First-principles data

Within r2SCAN on r2SCAN+rVV10 geometries, a C atom (in C3H7ClSi; bonded to 3 H and C) of reacted Si(nPr)Cl3 (split into C3H7ClSi (on O and Ru) and 2 × Cl (on Ru)) on Ru(0001)-p(2×2)-O (θ = 1/4, hcp sites) (coverage 0.99 per nm²) (remark: other products may be lower) is found to have a Bader charge of C (ground state) of 0.02 e. the gas-phase reaction Ca(NMe2)2 → CaH(NMe2) + MeN=CH2 was studied in transition-state theory on ωB97M(2)//PBE0-D3(BJ) (remark: not checked against measurements; the saddle lies below the separated products), where its log10 of the high-pressure rate constant in s⁻¹ (200 °C) equals 1.6, its log10 of the high-pressure rate constant in s⁻¹ (300 °C) equals 4.7 and its log10 of the high-pressure rate constant in s⁻¹ (400 °C) equals 6.5. butanal adsorbed on bare TiN(100) (coverage 0.86 per nm², intact) was studied in r2SCAN+rVV10 (remark: this method missed its lab check), where its adsorption energy (negative if bound) equals -1.60 eV. AlClI_ads → AlI_ads + Cl_ads on aluminum-terminated theta-phase CuAl2(001) was studied in RPBE//rev-vdW-DF2 (remark: this method puts whole depositions too far uphill), where its reaction energy (each species adsorbed separately) equals 0.15 eV. Within r2SCAN+rVV10 on r2SCAN geometries, an extra Mg atom in amorphous sp²-bonded BN (Fermi level at mid-gap) (remark: not checked against measurements; the glass is a bond-switching model; no lower charge was tried) is found to have a most stable charge state of 0.00 e. The mean line of the regular Hf atoms inside the amorphous Hf0.5Zr0.5O2 in a stack of Hf0.5Zr0.5O2 on SiO2/Si(001) was studied in r2SCAN ΔSCF on HSE06 geometries (remark: one small model of the interface), where its difference of the Hf 4f binding energy from that of gaseous HfF4 (the solid's counted from the valence band maximum of Si, and the gas's from the vacuum level) equals -8.16 eV. Within B2GP-PLYP-D3(BJ)//ωB97X-D3(BJ), the reaction SnHF(g) + e⁻ → SnF⁺(g) + H(g) + 2e⁻ (remark: not checked against measurements) is found to have a thermochemical threshold energy at 0 K of 9.67 eV. Within optB86b-vdW on r2SCAN geometries, Ag migration by the vacancy mechanism in TiC [Fm-3m] (on Ti's site, paired with a vacancy of Ti) (remark: not checked against measurements; a lower path may be missing; activation energies built on it missed their lab check) is found to have a migration barrier (in all three dimensions) of 5.98 eV and a top of the highest hop in which the guest moves (above the lowest guest-vacancy pair) of 5.98 eV. interstitial B at the (011) twin boundary in MnP-type NiSi (one solute atom per 0.66 nm²) was studied in RPBE (remark: not checked against measurements), where its segregation energy from an interstitial site in bulk NiSi (negative if bound) (most stable site) equals -0.45 eV. Within transition-state theory on rev-vdW-DF2//r2SCAN+rVV10, the reaction MoCl5 → MoCl4* + Cl* at a full inhibitor layer of 1,3-diisopropylimidazol-2-ylidene (bound by IiPr → C9H15N2* + ½ H2; 1.3 per nm²) on clean tungsten (110) surface (1.48 nm² cell, gas at 10 Pa) (remark: not checked against measurements; an unconfirmed saddle; other bonds change too; the inhibitors move aside, over an unknown barrier; with estimated vibrations) is found to have a log10 of the reverse rate constant in s⁻¹ (400 °C) of 7.9. the silicon nitride wet-etch step in which H2O cleaves the Si-N bond of the model cluster Si(NHSiH3)2F-NHSiH3 in aqueous solution (3 further explicit waters, in pure water, an alternative to the lowest path found, associative path) was studied in DLPNO-CCSD(T)/CBS//B3LYP-D4 plus ωB97M-V/SMD solvation (remark: this method missed its lab check; ωB97M-V's Si-N barriers are far below those from measured etch rates), where its Gibbs energy barrier at 25 °C (largest rise from the reactants or any minimum reached first) equals 82.0 kJ/mol. A Zn atom (bonded to 3 O; 3.79 Å from the defect) at an O vacancy holding one H (charge -1; as H on metal; the missing O was bonded to 1 In, 1 Ga and 1 Zn; nearest metals In at 1.7 Å, Zn at 1.8 Å, Ga at 2.3 Å, In at 3.7 Å and In at 4.2 Å) in InGaZnO4 (amorphous, low density, 4.75 g/cm³) was studied in LAK on r2SCAN geometries (remark: such values missed their lab check; a learned potential made the glass; metals trap two of the electrons, and in HSE06 such forms are almost never as stable as charge +1), where its quadrupole coupling C_Q of ⁶⁷Zn equals -50.7 MHz. Within rev-vdW-DF2//r2SCAN+rVV10, the reaction Zr* + 4 F* + 3 CH4(g) → Zr vacancy + ZrF(CH3)3(g) + 3 HF(g) at a top Zr atom (originally bonded to 6 F) on non-crystalline ZrF4 (1.39 nm² cell) (remark: r2SCAN+rVV10 missed its lab check on which materials etch; one site of one small amorphous model) is found to have an overall reaction energy per atom removed of 9.68 eV. The As-vacancy pair (AsSi–VO) in low quartz (SiO2) (charge 0, spin 1/2, about C1 symmetry, nucleus: O with 1 Si at 1.62 Å and 1 As at 1.78 Å, 3.91 Å from the atom with the most spin) was studied in HSE, where its net p spin on the atom (in its PAW sphere) equals 0.008 electrons. The reaction PH3(g) + H* → PH2* + H2(g) (exchange with a surface group; the two bonds swap partners) at a surface Si atom that is rebonded to a step on H-covered Si(001)-2×1 with rebonded SB steps (4.73 nm² cell) was studied in RPBE//r2SCAN+rVV10 (remark: not checked against measurements), where its activation barrier (from the adsorbed state) equals 2.07 eV, its transition-state energy (relative to the separated reactants) equals 2.26 eV, its reverse barrier (from the adsorbed products) equals 2.29 eV and its overall barrier (largest rise from any state to a later one, desorption included) equals 2.26 eV. Ta(HN(CH3)2)(N(CH3)2)(NH) adsorbed on N-terminated ε-TaN(10-11) was studied in rev-vdW-DF2, where its net Bader charge on the adsorbate equals -0.14 e, its work function change on adsorption (one adsorbate per 1.12 nm²) equals -1.47 eV and its highest harmonic wavenumber of the adsorbate equals 3309 cm-1. a free-standing (101) slab of polar orthorhombic (Pca21) ZrO2 with 8 cation layers (polar axis c, with 3 H2O taken up on each face and 1 × (H⁺ taken off on the positive face and H⁺ added on the negative face) per 37 Å² cell) was studied in one-shot HSE06 on r2SCAN+rVV10 orbitals and geometries (remark: not checked against measurements), where its surface energy (mean of both faces, relative to the crystal and free H2O at 0 K) equals 0.0 J/m², its energy relative to the bulk monoclinic (P21/c) phase and free H2O at 0 K equals 53.3 meV per cation, its energy of the crystal that it was cut from relative to the bulk monoclinic (P21/c) phase equals 62.4 meV per cation and its energy change from the bare film (per cell, taking up H2O, negative if favorable) equals -8.384 eV. Ti-doped polar orthorhombic ZrO2 (Pca2₁) with Ti on 6.25% of cation sites ((001) film at 0% biaxial strain, one quasi-random Zr30Ti2O64 cell, single domain, axis 1 the long one and 3 along the polarization as counted from fluorite) was studied in GGA-PBEsol (remark: not checked against measurements), where its elastic constant C44 equals 78 GPa, its elastic constant C55 equals 73 GPa and its elastic constant C66 equals 115 GPa. The etch step ClF3(g) → Cl (on 3 Rh) + 2 F (each on 1 Rh) + F (on 3 Rh) (ClF3 breaking its Cl-F bond) on clean (111) surface of rhodium (0.99 nm² cell) was studied in r2SCAN+rVV10 (remark: not checked against measurements; r2SCAN+rVV10's magnetism here may be an artefact), where its reaction energy (from the separated reactants to the product) equals -8.23 eV. The initial uptake of tricarbonyl(trimethylenemethane)ruthenium after the inhibitor 3-hexyne (100 Pa; a full layer wherever it stays) on amorphous MoO3 with 4.1 OH per nm² (a model of molybdenum's native oxide) versus amorphous SiO2 with 4.1 OH per nm² (precursor at 10 Pa) was studied in transition-state theory on r2SCAN+rVV10 (no better than guessing on published processes) (remark: this method missed its lab check on sticking probabilities; first steps on ideal surfaces, not a film's selectivity; one patch of a glass that a learned potential made; the reference surface relaxed to a lower form; the slab has a lower form; this approach missed its lab check on selectivity; uptake on oxidised Mo is rough), where its log10 of the uptake rate on oxidised Mo over that on SiO2 (150 °C) equals 2.5. Within PBE0-D3(BJ)/SMD//B3LYP-D4, the aqueous cleavage of the Si-Si bond of Si(GeH3)2(OH)-SiH3 (a cluster model of SiGe) by F⁻ (3 further explicit waters, etchant at 1 mol/L, associative path) (remark: this method missed its lab check; the change with temperature is unreliable) is found to have a log10 of the Eyring rate per bond in s⁻¹ (80 °C, 1 mol/L of etchant) of 0.0. Sb on S's site in free-standing monolayer 2H-MoS2 was studied in HSE (remark: not checked against measurements), where its formation energy when neutral (from solid Sb and α-S) equals 2.51 eV. The reaction SiH3CH3(g) → SiH2CH3* + H* (dissociative adsorption) at the two atoms of one dimer (bare Si and bare Si) on clean silicon (001) 2×1 surface with one carbon atom in the nearest like top-layer site not bonded to the site (2.36 nm² cell) was studied in transition-state theory on r2SCAN+rVV10 (remark: this method missed its lab check on barriers), where its log10 of the rate of crossing the barrier in s⁻¹ (from the gas at 1 Torr, per free site, 400 °C) equals 3.8, its log10 of the rate of crossing the barrier in s⁻¹ (from the gas at 1 Torr, per free site, 600 °C) equals 3.4, its log10 of the rate of crossing the barrier in s⁻¹ (from the gas at 1 Torr, per free site, 800 °C) equals 3.1, its log10 of the rate of crossing the barrier in s⁻¹ (from the gas at 1 Torr, per free site, 1000 °C) equals 3.0, its log10 of the rate constant of crossing the barrier in s⁻¹ (from the adsorbed state, 400 °C) equals 10.5 and its log10 of the rate constant of crossing the barrier in s⁻¹ (from the adsorbed state, 600 °C) equals 10.9. Within r²SCAN, Mg on Si's site next to P on Si's site in beta-Si3N4 [P63/m] (charge -1, C1 symmetry, local vibrational mode: the 4th highest of 4 found about its light atoms, mostly of atoms other than the defect's P, in a phonon gap) (remark: further local modes may be missing) is found to have a share of the mode's kinetic energy (on an N 1.68 Å from the defect's P) of 0.36, a share of the mode's kinetic energy (on an N 1.57 Å from the defect's P) of 0.25, a share of the mode's kinetic energy (on a nearby Si, the higher in share of 2 such) of 0.10, a share of the mode's kinetic energy (on a nearby Si, the lower in share of 2 such) of 0.09 and a share of the mode's kinetic energy (on the defect's P) of 0.04.